Calculated properties

a single W adatom on one layer of pseudomorphic Ir on Rh(111); r2SCAN+rVV10 (remark: this method missed its lab check on metal adatoms; the program warned about an electronic state; the slab's magnetism may be an artefact; the added element's arrangement is assumed); adatom adsorption energy, E_ads = E(slab+atom) − E(slab) − E(atom): -6.751 eV
single copper adatom on Ta(110) whose surface layer is a quarter Bi; PBEsol (remark: the same calculation in r2SCAN+rVV10 missed its lab check on metal adatoms; the adatom is metastable, as it's lower once it enters or rearranges the surface; probably depends on the cell's size; the added element's arrangement is assumed); adatom adsorption energy, E_ads = E(slab+atom) − E(slab) − E(atom): -3.647 eV
a single Co adatom on two layers of pseudomorphic Mo on Ru(0001); r2SCAN+rVV10 (remark: this method missed its lab check on metal adatoms; functionals disagree on its spin; the added element's arrangement is assumed); adatom adsorption energy, E_ads = E(slab+atom) − E(slab) − E(atom): -4.175 eV
isolated Pt_ad on W(110) (biaxial tension, ε = 1.5%); PBEsol (remark: the same calculation in r2SCAN+rVV10 missed its lab check on metal adatoms); adatom adsorption energy, E_ads = E(slab+atom) − E(slab) − E(atom): -7.195 eV
a single Pt adatom on bare MgO(100); HSE06+D3(BJ)//r2SCAN+rVV10 (remark: the same calculation in r2SCAN+rVV10 missed its lab check on metal adatoms); adatom adsorption energy, E_ads = E(slab+atom) − E(slab) − E(atom): -2.588 eV
Fe adatom on Ir(100); r2SCAN+rVV10 (remark: this method missed its lab check on metal adatoms); adatom adsorption energy, E_ads = E(slab+atom) − E(slab) − E(atom): -5.511 eV
Pt adatom on V(110); r2SCAN+rVV10 (remark: this method missed its lab check on metal adatoms; the slab's magnetism may be an artefact); adatom adsorption energy, E_ads = E(slab+atom) − E(slab) − E(atom): -7.153 eV
a single Na adatom on Si(111), with one H on each top Si atom; r2SCAN+rVV10 (remark: this method missed its lab check on metal adatoms; may depend on the cell and k-mesh); adatom adsorption energy, E_ads = E(slab+atom) − E(slab) − E(atom): -0.909 eV
lone Zn ad-atom directly on InP(110), with no layer in between; HSE06+D3(BJ)//r2SCAN+rVV10 (remark: the same calculation in r2SCAN+rVV10 missed its lab check on metal adatoms; the adatom is metastable, as it's lower once it enters or rearranges the surface); adatom adsorption energy, E_ads = E(slab+atom) − E(slab) − E(atom): -1.045 eV
Re adatom on Au(111); RPBE (remark: the same calculation in r2SCAN+rVV10 missed its lab check on metal adatoms); adatom adsorption energy, E_ads = E(slab+atom) − E(slab) − E(atom): -2.234 eV
a single Hf adatom on Al(111); PBEsol (remark: the same calculation in r2SCAN+rVV10 missed its lab check on metal adatoms); adatom adsorption energy, E_ads = E(slab+atom) − E(slab) − E(atom): -4.624 eV
a single Sb adatom on Os(0001); r2SCAN+rVV10 (remark: not checked against measurements); adatom adsorption energy, E_ads = E(slab+atom) − E(slab) − E(atom): -4.815 eV
C adatom on Nb(110); PBEsol (remark: not checked against measurements; the adatom is metastable, as it's lower once it enters or rearranges the surface); adatom adsorption energy, E_ads = E(slab+atom) − E(slab) − E(atom): -8.923 eV
a single Pt adatom on Pt(111) with a quarter monolayer of N; PBEsol (remark: the same calculation in r2SCAN+rVV10 missed its lab check on metal adatoms; the added element's arrangement is assumed); adatom adsorption energy, E_ads = E(slab+atom) − E(slab) − E(atom): -4.325 eV
isolated Ti_ad on Cu(100) (biaxial tension, ε = 1.5%); RPBE (remark: the same calculation in r2SCAN+rVV10 missed its lab check on metal adatoms); adatom adsorption energy, E_ads = E(slab+atom) − E(slab) − E(atom): -3.120 eV
a single Pd adatom on Ag(100); PBEsol (remark: the same calculation in r2SCAN+rVV10 missed its lab check on metal adatoms); adatom adsorption energy, E_ads = E(slab+atom) − E(slab) − E(atom): -3.441 eV